First-principles data

rev-vdW-DF2 predicts that the reaction Ir(EtCp)(cod)* → Ir(cod)* + (EtCp)* on Ir(100) (cod: 1,5-cyclooctadiene) (remark: this method puts whole depositions too far uphill) has a reaction energy (each species adsorbed separately) of -3.97 eV.